Calculated properties

When P3121 BiPO4(10-10) on P-3m1 SrMg2Sb2(10-11) is calculated with r2SCAN+rVV10, the shortest distance across is 1.95 Å.